Simulation summary

- monoclinic titanium oxide (Ti12O23) in C2/m: r²SCAN (remark: the magnetic order is undecided) net magnetization 0.04 μ_B/atom
- RuSi in Cmcm: r²SCAN net magnetization 0.00 μ_B/atom
- H-lanthanum orthoborate in P21/m: r²SCAN net magnetization 0.00 μ_B/atom
- Rb2LiAlAs2 in Ibam: HSE06+D3 net magnetization 0.00 μ_B/atom